Computed values

| crystal | space group | case | method | volume [Å³ per atom] |
|---|---|---|---|---|
| Co7Cu | Fm-3m | - | SevenNet-0 (machine-learned potential) | 11.1 |
| Ga5Al3As8 | Cm | at 8 GPa | GFN1-xTB (tight binding) | 20.9 |